First-principles data

When a Cd-on-Pd substitution in PdNi₇ (Fm3̄m) (1 in every 4 substituted) is calculated with DFT (PBEsol), the electronic density of states near the Fermi level (within about 0.4 eV) is 1.512 states/eV per atom and the maximum local spin moment is 0.702 Bohr magnetons.